{"compound": "AgC4N3", "space_group": "No. 46", "system": "Ge at the N position (Ge_N) (site 1 of 2), substitution level 1/12", "method": "DFT (LDA)", "remark": "doubtful: it includes the strain energy of another functional's geometry", "substitution energy [eV]": 2.9}
{"compound": "Ba2OFAt", "space_group": "No. 12", "system": "Na at the Ba position (Na_Ba) (5-fold site), substitution level 1/12", "method": "r2SCAN0", "computed widest gap near the Fermi level [eV]": 2.475, "computed gap between filled and empty levels [eV]": 2.160, "net spin moment of the cell [μB]": 1, "largest spin moment on one atom [μB]": 0.554}